DFT results

amorphous InGaZnO4 of low density (5.24 g/cm³), In atom (neighbours O at 2.09, 2.10, 2.15, 2.18 and 2.22 Å; nearest metal Zn at 3.21 Å; 3.49 Å from the defect) at an O vacancy holding one H (charge 0; as H on metal; the missing O was bonded to 2 In and 1 Zn; nearest metals In at 1.8 Å, In at 1.9 Å, Zn at 2.2 Å, Zn at 2.5 Å and In at 3.5 Å) | LAK on r2SCAN geometries (remark: not checked against measurements; a learned potential made the glass; the isotropic part lacks core polarization; this form is never the stable one in HSE06) | ¹¹⁵In isotropic hyperfine coupling constant 42.6 MHz | ¹¹⁵In hyperfine interaction along the principal axis of weakest coupling 41.6 MHz | middle eigenvalue of the In-115 hyperfine matrix (ordered by magnitude) 42.3 MHz | principal hyperfine parameter A$_{ii}$ of ¹¹⁵In (largest in magnitude) 44.0 MHz
N_O in the TiN(001)/m-HfO$_{2}$(010)/TiN(001) stack, 4.3 Å from the electrode's outer plane at interface 1, in the monoclinic HfO2, at a site bonded to 3 Hf, 9.4×10¹³ per cm² | LAK (remark: one site in one model; includes another atom's leaving its site; includes a wider rearrangement of the stack; another form of the defect shifts it differently; only its sign was checked against measurements) | change in electron barrier height, ΔΦ$_{B}$,n (positive = higher EWF) 0.89 eV
initially bare Ru(0001), after adsorbing 7.9 Cl per nm², 0.76 nm² cell | RPBE//r2SCAN+rVV10 (remark: r2SCAN+rVV10 missed its lab check on level shifts) | φ 5.19 eV | work function change relative to the unmodified surface 0.39 eV
transfer of one hydrogen atom from adsorbed CH$_{3}$C(CH$_{2}$)(CH$_{3}$)NH$_{2}$ to the Mo/N-terminated β-Mo$_{2}$N(001) surface to leave adsorbed CH$_{3}$C(CH$_{2}$)$_{2}$NH$_{2}$ | RPBE//rev-vdW-DF2 (remark: not checked against measurements) | energy of reaction with all species adsorbed separately 0.04 eV
dissociation of adsorbed N$_{2}$ into 2 adsorbed N atoms on Al/Ir-terminated IrAl(110) | RPBE//rev-vdW-DF2 (remark: a much lower path may exist) | energy barrier for the surface reaction from the adsorbed initial state 3.34 eV | apparent activation barrier, referenced to the gas-phase reactant 3.14 eV
AlN(0001) with 0.75 F per top-layer Al atom, surface Al atom (bonded to 3 N and F; 1.8 Å below the adsorbate-free surface's top heavy atom) beside reacted AlCl3 (split into AlCl2 (on Al and F) and Cl (on Al)), coverage 1.00 per nm² | r2SCAN ΔSCF on r2SCAN+rVV10 geometries (remark: its lab check passed, but had no case like this; the slab has an unscreened polarization field; the slab's own field lowers the top's lines by roughly 0.55 eV against the substrate's; other products may be lower) | binding energy offset of the aluminum 2p3/2 photoemission peak from the substrate's own peak 0.91 eV | initial-state component of the Al 2p3/2 binding energy shift with respect to the substrate line 0.64 eV
amorphous In-Ga-Zn oxide (In:Ga:Zn = 1:3:6), O atom (bonded to 2 Ga and 2 Zn at 1.89 to 2.11 Å), defect-free, quenched sample 1 | r2SCAN with semicore states (remark: such values missed their lab check; a learned potential made the glass) | nuclear quadrupole coupling constant C_Q of ¹⁷O -2.61 MHz
Si dangling bond (backed by two Si and one O) with B in place of the Si near the interface of HfO2/SiO2 on Si(001), 0.6 Å into the Si from interface 1, the upper (001) face of Si against SiO2 | HSE06 (remark: one site in one model; its depth differs with its charge) | total spin magnetic moment (q = +2) 0.00 μB | nearest-neighbour distance of the B atom (B–O), q = +2 1.328 angstrom | intrinsic atomic orbital charge, B atom, q = +2 0.36 e | largest local magnetic moment by Hirshfeld analysis, on Si, charge state +2 -0.14 μB
O-deficient site (V_O) with added F close to the a-HfO$_{2}$/a-InGa$_{3}$Zn$_{2}$O$_{8}$ interface, 0.1 Å into the amorphous HfO2 from interface 2 | HSE06 (remark: one site in one model; not checked against measurements) | energy required to remove the F atom to a free neutral atom at fixed defect charge +1 5.79 eV
Cu_Al defect at the Σ9 (221)[1$\bar{1}$0] symmetric tilt GB in CsCl-type NiAl, 4.06 solute atoms per nm² | r2SCAN + Landauer transport (remark: this method missed its lab check on pure metals' clean boundaries; a lower structure may exist; may not be converged) | change in specific resistance relative to the clean grain boundary 0 fΩ m² | areal resistance 1.12 fΩ m² | average electron reflection coefficient 54.3 % | Landauer conductance divided by cross-sectional area 0.4854 ×10¹⁵ S/m²
amorphous In-Ga-Zn oxide (In:Ga:Zn = 10:1:1), O atom (neighbours Zn at 1.97 Å (which has 4 O), In at 2.09 Å (5 O), In at 2.20 Å (6 O), In at 2.20 Å (6 O)), defect-free, quenched sample 2 | r2SCAN ΔSCF (remark: not checked against measurements; a learned potential made the glass) | O 1s core-level shift (CLS) from the mean O binding energy in the pristine film 0.63 eV
reaction CoCl$_{2}$* + SiI$_{3}$* → CoCl* + SiClI$_{3}$* on the Co/Si-terminated CoSi(100) surface | optB88-vdW//rev-vdW-DF2 (remark: the same calculation in rev-vdW-DF2 missed its lab check; only an estimate, as no saddle converged; further bonds break past the saddle) | activation barrier from reactants adsorbed at infinite separation 0.61 eV